Computed values

crystal & symmetry & case & expt. & functional & result \\
\hline
chalcopyrite InAgTe2 & - & -1.6% biaxial strain in the (100) plane & unstrained InAgTe2 (chalcopyrite, I-42d): a = 6.43, c = 12.64 Å (polycrystal, X-ray powder diffraction), density = 6.12 g/cm³ (X-ray) & DFT-HSE06 & c 12.62 angstrom; density 5.868 g/cc; ⟨d_NN⟩ 2.801 angstrom; d_min(In–first shell) 2.802 angstrom; longest In–neighbour distance in the first coordination sphere 2.804 angstrom; perpendicular strain ε_⊥ along the (100) normal 2.062 % \\
Li3TaS4 & P-43m & - & - & DFT-r2SCAN & heat of formation -1.36 eV per atom \\
Ge4SSeTe2 & #160 & at 6 GPa & - & DFT-r2SCAN & dilatation ΔV/V -12.28 % \\
InSr3O & #221 & - & - & DFT-PBEsol & average volume per atom 27.3 Å^3/atom \\